Simulation summary

## elemental rhodium (Fm-3m, no. 225), (111) cleavage through a layer of substitutional Ni on Rh sites, Ni areal density 4.0 nm⁻², i.e. 1 per 4 in-plane primitive cells, uncharged cell, interlayer spacing 2.19 Å at the cut
r²SCAN+rVV10 on r²SCAN geometries results
remark: not checked against measurements; r2SCAN probably overstates the clean faces' magnetism
change in the rigid work of separation per Ni atom (from the pure crystal's): -0.19 eV
peak traction (in rigid separation, estimated at r2SCAN's peak opening): 35.9 GPa
relative change in the peak traction (from the pure crystal's, estimated at r2SCAN's peak opening): -3.2 %